Calculated properties

Within PBE+D3(BJ), B4N3Sb [Pmm2] is found to have a computed E_g of 0.00 eV.
Nb₄AlTe₈ [F4̄3m] was studied in RPBE, where its computed E_g equals 0.00 eV.
BaSrCdAs2 [P3m1] was studied in DFT-PBEsol, where its incompressibility equals 42 GPa.
Within rev-vdW-DF2, SnHgS2 [R3m] is found to have a mean atomic volume of 26.2 Å³/atom.
Within DFT-PBEsol, TiWN [P3m1] (in the TiWC lattice) is found to have an average nearest-neighbor distance of 2.092 angstrom and a ⟨d⟩ from the N site to its 6 NNs of 2.101 angstrom.
Al₃BP₂As₂ [Pmm2] was studied in DFT (r2SCAN), where its computed E_g equals 0.98 eV.
Within SevenNet-0 (machine-learned potential), ordered HfSi₀.₅Ge₀.₅O₄ [P2/m] (remark: without LO-TO splitting) is found to have a highest phonon wavenumber at q = 0 (without LO–TO splitting) of 851 cm⁻¹.
AgNi [P3m1] was studied in DFT-PBEsol, where its magnetization M equals 0.26 Bohr magnetons per atom.